- orthorhombic perovskite CaCrO₃: r²SCAN+U volumetric mass density 4.44 g/cm3, energy relative to the most stable decomposition products 46 meV/atom